| formula | symmetry | functional | remark | result |
|---|---|---|---|---|
| Al0.5625In0.4375P/AlSb0.3125P0.6875 heterojunction, (001) orientation, at the in-plane lattice constant of GaAs | - | HSE06 with spin–orbit coupling | - | electron barrier from the first layer into the second -0.0757 eV; hole barrier from the first layer into the second -0.676 eV; calculated first layer's gap 2.18 eV; calculated second layer's gap 1.42 eV |
| InAs/Al0.875In0.125Sb heterojunction, (001) orientation, at the in-plane lattice constant of In0.875Al0.125As | - | HSE06 with spin–orbit coupling | - | electron barrier from the first layer into the second 1.28 eV; hole barrier from the first layer into the second -0.359 eV; calculated first layer's gap 0.308 eV; calculated second layer's gap 1.23 eV |
| Zn2Mn3Cr3VSbS8 | P31m | r²SCAN | - | volume 17 Å³ per atom |
| Pnma Co2Si(100) on I-42d CuAlTe2(110) | - | r2SCAN+rVV10 | this method failed a lab check: work of separation | work of separation 2.32 J/m² |